Simulation summary

At the harmonic transition-state theory on optB88-vdW//rev-vdW-DF2 level, the reaction Ru(MeCp)2* + O* → Ru(MeCp)* + cyclo[C(CH3)(O)CHCHCHCH]* on Ru(0001) precovered with 7.5 O per nm² (1.59 nm² cell) (remark: the same calculation in rev-vdW-DF2 missed its lab check on clean surfaces' barriers; only an estimate, as no saddle converged; may be too fast, as any rise to the separated fragments isn't counted) shows a log10 of the forward rate constant in s⁻¹ (200 °C, per site at unit coverages) of -9.5, a log10 of the forward rate constant in s⁻¹ (300 °C, per site at unit coverages) of -5.6 and a log10 of the forward rate constant in s⁻¹ (400 °C, per site at unit coverages) of -2.8. According to harmonic transition-state theory on RPBE//rev-vdW-DF2, the reaction MoCp(CO)2(NO)* → MoCp(CO)(NO)* + CO* on Mo(110) precovered with 9.1 NH per nm² (1.75 nm² of surface per periodic cell) (remark: the layer has a lower arrangement that the search missed; the barrier may be too high, as the path starts above the reactants' lowest state; may be too fast, as any rise to the separated fragments isn't counted) has a log10 of the forward rate constant in s⁻¹ (200 °C) of 0.6, a log10 of the forward rate constant in s⁻¹ (300 °C) of 2.9, a log10 of the forward rate constant in s⁻¹ (400 °C) of 4.5 and a log10 of the reaction probability per collision from the gas (300 °C, if the layer doesn't block it) of -0.1. At the harmonic transition-state theory on optB88-vdW//rev-vdW-DF2 level, the conversion of adsorbed N2O to adsorbed N2 plus adsorbed oxygen on Ir(111) covered beforehand by 1.9 hfac per nm² (1.61 nm² cell, hfac: hexafluoroacetylacetonate) (remark: the same calculation in rev-vdW-DF2 missed its lab check on clean surfaces' barriers) shows a log10 of the forward rate constant in s⁻¹ (200 °C) of 13.0, a log10 of the forward rate constant in s⁻¹ (300 °C) of 13.1, a log10 of the forward rate constant in s⁻¹ (400 °C) of 13.1, a log10 of the backward rate constant in s⁻¹ (300 °C, per site at unit coverages) of -6.6 and a log10 of the reaction probability per collision from the gas (300 °C, if the layer doesn't block it) of -0.1. According to harmonic transition-state theory on RPBE//rev-vdW-DF2, the reaction Rh(MeCp)(chd)* + O* → Rh(cyclo[C(CH2)CHCHCHCH])(chd)* + OH* on Rh(100) (chd: 1,3-cyclohexadiene) (remark: an adsorbed state has a lower form, perhaps behind a barrier) has a log10 of the forward rate constant in s⁻¹ (200 °C, per site at unit coverages) of 4.7, a log10 of the forward rate constant in s⁻¹ (300 °C, per site at unit coverages) of 5.9 and a log10 of the forward rate constant in s⁻¹ (400 °C, per site at unit coverages) of 6.8. At the harmonic transition-state theory on optB88-vdW//rev-vdW-DF2 level, the reaction Si3H8* → SiH3SiHSiH3* + H* on Si-terminated CoSi2(111) precovered with 4.0 (Cp) per nm² (1.49 nm² cell) (remark: the same calculation in rev-vdW-DF2 missed its lab check on clean surfaces' barriers; the layer has a lower arrangement that the search missed; the barrier may be too high, as the path starts above the reactants' lowest state) shows a log10 of the forward rate constant in s⁻¹ (200 °C) of -3.5, a log10 of the forward rate constant in s⁻¹ (300 °C) of -0.9, a log10 of the forward rate constant in s⁻¹ (400 °C) of 0.9 and a log10 of the reaction probability per collision from the gas (300 °C, if the layer doesn't block it) of -11.4.